Simulation summary

Formula; System; Method; Remark; Result
TiN (100), bare; "reaction AlMe3 → C3H8Al* + H* (by C-H scission, with the H going to the surface's N; AlMe3 = trimethylaluminium), slab cell with a surface area of 1.16 nm²"; rev-vdW-DF2//r2SCAN+rVV10; r2SCAN+rVV10 missed its lab check on barriers; "ETS − EIS, with the adsorbed state as initial state (IS) 1.45 eV; transition-state energy relative to the separated reactants -0.35 eV"
H/Si(110) surface, H-covered everywhere but the reaction site; reaction SiH4(g) → SiH3* + H* (dissociative adsorption) at two bonded surface atoms (bare Ge and bare Ge), lateral cell area of 1.25 nm²; HSE06-D3(BJ)//r2SCAN+rVV10 with a ωB97M-V cluster correction; r2SCAN+rVV10 missed its lab check on barriers; "surface reaction barrier from the adsorbed reactant, E_act 0.86 eV; transition-state energy relative to the separated reactants 0.48 eV; Ea,rev 2.28 eV; overall activation energy, largest rise from any state to a later one 0.86 eV"
GaAs(110), with one OH on each top Ga and one H on each top As; reaction O-H* + Hf(NMe2)4 → O-Hf(NMe2)3* + HNMe2 (first ligand exchange), 1.35 nm² cell; r2SCAN+rVV10; "this method missed its lab check on barriers; a barrierless path may exist; a lower path may exist"; "surface reaction barrier from the adsorbed reactant, E_act 0.05 eV; transition-state energy relative to the separated reactants -1.23 eV; reverse barrier from the adsorbed products 0.84 eV; energetic span δE, max(Ej − Ei) with state j after state i, desorption included 0.69 eV"
Si(100) 2×1 with both atoms of every dimer bearing one H; etch step (*Si)2(*SiH)Si(OH) + H2O(g) + NH3(g) → (*Si)2Si(OH)2 + *SiH2 + NH3(g) (H2O breaking the Si-Si dimer bond, with NH3 as the proton's relay), A = 1.18 nm² per surface cell; HSE06-D3(BJ)//r2SCAN+rVV10; "r2SCAN+rVV10 missed its lab check on barriers; a higher saddle may lie on the way; a lower path may exist; the saddle covers only part of the step"; "forward activation barrier starting from the adsorbed reactant 0.87 eV; transition-state energy relative to the separated reactants -0.06 eV; reverse barrier from the adsorbed products 1.50 eV"
clean Mo(110) surface; "reaction C6H9* + H2 → hexyne + H* at a full inhibitor layer of 3-hexyne (bound by hexyne → C6H9* + ½ H2; 3.3 per nm²), slab cell with a surface area of 1.54 nm²"; rev-vdW-DF2//r2SCAN+rVV10; "r2SCAN+rVV10 missed its lab check on layers' densities and losses; a lower path may exist; the reference surface relaxed to a lower form; the saddle covers only part of the step; the saddle may be that of another motion; the top comes before the co-reactant splits"; "ETS − EIS, with the adsorbed state as initial state (IS) 0.58 eV; transition-state energy relative to the separated reactants 0.51 eV"
β-Si3N4 (0001) surface with NH2 and NH densities of 6.0 and 6.0 nm⁻², respectively; "reaction N-HfCl2(NH2)* + NH3 → N-HfCl(NH2)2* + HCl (co-reactant's ligand exchange; following N-H* + HfCl4 → N-HfCl3* + HCl and then N-HfCl3* + NH3 → N-HfCl2(NH2)* + HCl; the grafted Hf is bonded to one N and three NH2 of the surface), lateral cell area of 1.50 nm²"; ωB97M-V//r2SCAN+rVV10; r2SCAN+rVV10 missed its lab check on barriers; "activation energy from an intermediate 1.25 eV; transition-state energy relative to the separated reactants 0.67 eV; reverse barrier from the adsorbed products 1.07 eV; energetic span δE, max(Ej − Ei) with state j after state i, desorption included 1.90 eV"
OH-terminated amorphous SiO2 (4.1 OH nm⁻²); "etch step (*O)2SiF2 + PF3(g) → (*O)SiF3 + *OPF2 (PF3 breaking the Si-O back bond; once the site has reacted with 1 HF), reacting Si: initial d(Si-F) = 1.57, 1.58 Å, d(Si-O) = 1.60, 1.61 Å, 1.61 Å bond broken, 1.45 nm² supercell"; rev-vdW-DF2//r2SCAN+rVV10; "r2SCAN+rVV10 missed its lab check on barriers; one patch of a glass that a learned potential made; one site of one small amorphous model; the surface is metastable, as it has a lower form"; "E(TS) − E(adsorbed reactants) 1.89 eV; transition-state energy relative to the separated reactants 1.37 eV; Ea,rev 1.60 eV; overall activation energy (maximum energy increase from any state to any subsequent state) 1.89 eV"
clean Ru(0001) surface; reaction CF3COOH → O2CCF3* + H*, slab cell with a surface area of 1.01 nm²; r2SCAN+rVV10; this method missed its lab check on barriers; "ETS − EIS, with the adsorbed state as initial state (IS) 0.66 eV; transition-state energy relative to the separated reactants -0.74 eV"
native oxide of Co metal (wurtzite CoO(0001) model, 5.7 bridging OH groups per nm²); reaction O-H* + RuCp2 → O-Ru(C5H5)* + CpH (RuCp2 = bis(cyclopentadienyl)ruthenium), slab cell with a surface area of 1.40 nm²; rev-vdW-DF2//r2SCAN+rVV10; "r2SCAN+rVV10 missed its lab check on barriers; this method nearly closes the oxide's gap"; "ETS − EIS, with the adsorbed state as initial state (IS) 1.65 eV; transition-state energy relative to the separated reactants 1.09 eV"
hydroxylated monoclinic HfO2(001), with 7.6 bridging OH per nm²; reaction O-H* + WF6 → O-WF5* + HF (first ligand exchange), lateral cell size 1.06 nm²; rev-vdW-DF2//r2SCAN+rVV10; "r2SCAN+rVV10 missed its lab check on barriers; a barrierless path may exist; other bonds change too; the saddle may be that of another motion"; "activation barrier (from an intermediate) 0.94 eV; transition-state energy relative to the separated reactants -0.29 eV; reverse barrier (from an intermediate) 0.96 eV"
amorphous Ta2O5 surface with an OH density of 4.7 nm⁻²; "reaction BuSH → SBu* + H* (by S-H scission; BuSH = butanethiol), slab cell with a surface area of 1.27 nm²"; rev-vdW-DF2//r2SCAN+rVV10; "r2SCAN+rVV10 missed its lab check on barriers; one patch of a glass that a learned potential made; the slab has a lower form"; "ETS − EIS, with the adsorbed state as initial state (IS) 0.75 eV; transition-state energy relative to the separated reactants -0.39 eV"
hydroxylated m-ZrO2(-111) with 4.5 bridging OH/nm²; reaction HfCp2Cl2 → Hf(C5H5)2Cl* + Cl* (HfCp2Cl2 = dichlorobis(cyclopentadienyl)hafnium), slab cell with a surface area of 1.33 nm²; rev-vdW-DF2//r2SCAN+rVV10; "r2SCAN+rVV10 missed its lab check on barriers; includes a rearrangement of the surface"; ETS − EIS, with the adsorbed state as initial state (IS) 0.18 eV
clean Co(0001) surface; "reaction MoCl5 → MoCl4* + Cl* at a full inhibitor layer of acetic acid (bound by AcOH → C2H3O2* + ½ H2; 6.8 per nm²), slab cell with a surface area of 1.47 nm²"; rev-vdW-DF2//r2SCAN+rVV10; "not checked against measurements; from a constrained structure, not a true saddle; the adsorbed precursor is ionized, so this holds only at about one per cell; the inhibitors move aside, over an unknown barrier"; ETS − EIS, with the adsorbed state as initial state (IS) 1.84 eV
Ge(110) with a single hydrogen atom chemisorbed on each first-layer germanium atom; etch step (*Ge)(*GeH)2GeH + H(g) → (*GeH)2GeH2 + *Ge• (H• breaking the Ge-Ge back bond), 1.36 nm² slab model; r2SCAN+rVV10; "this method missed its lab check on barriers; no saddle was found; semilocal DFT tends to lower or remove radicals' barriers"; reaction barrier relative to the initial structure of the pathway 0.00 eV
ZnF2 (110); ligand transfer F* + Hhfac → hfac* + HF, which hands hfac to a top Zn atom (originally bonded to 5 F), A = 1.65 nm² per surface cell; rev-vdW-DF2//r2SCAN+rVV10; "r2SCAN+rVV10 missed its lab check on barriers; a lower path may exist; no saddle was found; the product has a lower form"; "forward activation barrier starting from the adsorbed reactant 1.11 eV; highest overall barrier between any state and a later state, with the desorption step counted 1.11 eV"
HfF4 (100); ligand transfer F* + SiCl4 → Cl* + SiFCl3, which hands Cl to a top Hf atom (originally bonded to 6 F), A = 1.52 nm² per surface cell; HSE06-D3(BJ)//r2SCAN+rVV10; r2SCAN+rVV10 missed its lab check on barriers; "forward activation barrier starting from the adsorbed reactant 0.83 eV; transition-state energy relative to the separated reactants 0.27 eV; reverse barrier from the adsorbed products 0.91 eV; highest overall barrier between any state and a later state, with the desorption step counted 0.83 eV"
α-AlF3(01-12) with a single AlF3 ad-unit; ligand transfer F* + Sn(acac)2 → acac* + SnF(acac), which hands acac to the added Al atom (originally bonded to 5 F), A = 1.92 nm² per surface cell; RPBE//r2SCAN+rVV10; "r2SCAN+rVV10 missed its lab check on barriers; a barrierless path may exist; a lower path may exist"; "forward activation barrier starting from the adsorbed reactant 0.33 eV; transition-state energy relative to the separated reactants 0.91 eV; reverse barrier from the adsorbed products 1.96 eV"
otherwise H-capped (2×2) GaN(0001) bearing adatoms of nitrogen; reaction C2H5* + H* → C2H6(g) (recombinative desorption) at an adatom and the nearest rest atom (N-C2H5 and Ga-H), lateral cell area of 1.05 nm²; rev-vdW-DF2//r2SCAN+rVV10; "r2SCAN+rVV10 missed its lab check on barriers; the reference surface relaxed to a lower form"; "Ea 3.74 eV; reverse barrier from the adsorbed products 2.02 eV"
hydroxyl-covered alpha-Al2O3(0001) with 15.3 OH groups per square nanometer in bridging positions; etch step *Al + *OH + HCl(g) + H2O(g) → *Al-Cl + H2O(g) + H2O(g) (HCl turning OH into H2O, with H2O as the proton's relay), A = 1.37 nm² per surface cell; RPBE//r2SCAN+rVV10; "not checked against measurements; a barrierless path may exist; a higher saddle may lie on the way; a lower path may exist; the saddle covers only a later part of the step; the saddle may be that of another motion"; "ETS − EIS 0.51 eV; transition-state energy relative to the separated reactants -0.07 eV; highest overall barrier between any state and a later state, with the desorption step counted 0.93 eV"
clean Si0.75Ge0.25(001) 2x1; reaction Si2H6(g) → Si2H5* + H* (dissociative adsorption) at the two atoms of one dimer (bare Si and bare Si), lateral cell area of 2.41 nm²; rev-vdW-DF2//r2SCAN+rVV10; "r2SCAN+rVV10 missed its lab check on barriers; one random arrangement of the alloy"; "surface reaction barrier from the adsorbed reactant, E_act 0.28 eV; transition-state energy relative to the separated reactants -0.31 eV; Ea,rev 1.92 eV; overall activation energy, largest rise from any state to a later one 0.28 eV"
AlN(10-10) fully covered by NH2 on the top Al sites and H on the top N sites, one per site; reaction N-H* + SiH(NMe2)3 → N-SiH(NMe2)2* + HNMe2 (first ligand exchange), lateral cell area of 0.93 nm²; r2SCAN+rVV10; "this method missed its lab check on barriers; other bonds change too"; "surface reaction barrier from the adsorbed reactant, E_act 1.31 eV; transition-state energy relative to the separated reactants 0.59 eV; reverse barrier from the adsorbed products 1.35 eV; energetic span δE, max(Ej − Ei) with state j after state i, desorption included 1.31 eV"
Al(111) with 0.9 Cl per nm² on its terrace; etch step *Al + *Cl → AlCl(g) (the Al is an adatom, and takes Cl from the terrace), 1.10 nm² cell; r2SCAN+rVV10; "not checked against measurements; the saddle may be that of another motion"; "Ea 0.06 eV; reverse barrier from the adsorbed products 0.12 eV; highest overall barrier between any state and a later state, with the desorption step counted 1.28 eV"
clean Cu(111) surface; reaction phenol → OPh* + H* (by O-H scission), slab cell with a surface area of 0.88 nm²; r2SCAN+rVV10; this method missed its lab check on barriers; "ETS − EIS, with the adsorbed state as initial state (IS) 0.75 eV; transition-state energy relative to the separated reactants -0.21 eV"
biaxially strained (−3.0%) clean Si(001)-(2×1); reaction N (adatom) + Si (top layer) → N (top layer) + Si (adatom) (an adatom's exchange into the top layer), lateral cell area of 2.22 nm²; r2SCAN+rVV10; not checked against measurements; "Ea 1.00 eV; Ea,rev 0.97 eV"
amorphous TiO2 surface with an OH density of 4.1 nm⁻²; reaction HfCl4 → HfCl3* + Cl*, slab cell with a surface area of 1.46 nm²; HSE06-D3(BJ)//r2SCAN+rVV10; "r2SCAN+rVV10 missed its lab check on barriers; one patch of a glass that a learned potential made"; "ETS − EIS, with the adsorbed state as initial state (IS) 0.79 eV; transition-state energy relative to the separated reactants -1.56 eV"
Cu2O(100) surface bearing 5.6 bridging OH groups per nm², representing the native oxide of copper; "reaction BuSH → SBu* + H* (by S-H scission; BuSH = butanethiol), slab cell with a surface area of 1.43 nm²"; r2SCAN+rVV10; this method missed its lab check on barriers; "ETS − EIS, with the adsorbed state as initial state (IS) 0.56 eV; transition-state energy relative to the separated reactants -0.22 eV"
W(110) with 5.3×10¹⁴ Cl/cm² on its terrace; etch step *WCl5 + *Cl → WCl6(g) (the W is an adatom, and takes Cl from the terrace), A = 1.13 nm² per surface cell; r2SCAN+rVV10; "not checked against measurements; a higher saddle may lie on the way"; "ETS − EIS 2.91 eV; reverse barrier from the adsorbed products 0.05 eV; highest overall barrier between any state and a later state, with the desorption step counted 6.41 eV"
hydroxylated bixbyite In2O3(111), with 3.4 bridging OH per nm²; reaction O-H* + GaEt3 → O-GaEt2* + C2H6 (first ligand exchange), 1.78 nm² cell; HSE06-D3(BJ)//r2SCAN+rVV10; r2SCAN+rVV10 missed its lab check on barriers; "surface reaction barrier from the adsorbed reactant, E_act 0.96 eV; transition-state energy relative to the separated reactants -0.73 eV; reverse barrier from the adsorbed products 1.85 eV; energetic span δE, max(Ej − Ei) with state j after state i, desorption included 0.96 eV"
BPSG with an atomic ratio B:P:Si = 3:2:14 (modeled as Si28B6P4O75); reaction B-O + H2O → B-OH + H-O of one molecule with one B-O bond, at the bond site of the lowest-energy saddle point identified; r2SCAN+rVV10; "barely checked against measurements; the glass is a bond-switching model; probably about 0.2 eV too low, to judge by coupled cluster on molecules"; ΔE‡ relative to the molecule's lowest minimum beside the bond 0.82 eV
clean Pt(111) surface; reaction Mo(NtBu)2(NMe2)2 → Mo(NtBu)2(NMe2)* + NMe2* (Mo(NtBu)2(NMe2)2 = bis(tert-butylimido)bis(dimethylamido)molybdenum), slab cell with a surface area of 1.07 nm²; RPBE//r2SCAN+rVV10; "r2SCAN+rVV10 missed its lab check on barriers; its electronic state is in doubt; the saddle may be that of another motion"; "ETS − EIS, with the adsorbed state as initial state (IS) 0.34 eV; transition-state energy relative to the separated reactants 1.28 eV"
H-covered InP(001), 2×2 reconstructed; "reaction In(CH3)3(g) + H* → In(CH3)2* + CH4(g) (exchange with a surface group; the molecule's C atom bonds to the surface group's H atom, and the rest of the molecule stays on the surface) at a surface P atom, 1 H atom per dimer, A_cell = 1.39 nm²"; r2SCAN+rVV10; not checked against measurements; "surface reaction barrier from the adsorbed reactant, E_act 0.95 eV; transition-state energy relative to the separated reactants -0.06 eV; reverse barrier from the adsorbed products 1.28 eV"
hydrogen-terminated Si(001)-2×1 surface with one phosphorus atom just beneath the reaction site; reaction H* + H* → H2(g) (recombinative desorption) at neighbouring atoms of two dimers in one row (Si-H and Si-H), lateral cell area of 2.36 nm²; HSE06-D3(BJ)//r2SCAN+rVV10; "r2SCAN+rVV10 missed its lab check on barriers; its electronic state is in doubt"; "Ea 1.79 eV; reverse barrier from the adsorbed products 0.59 eV"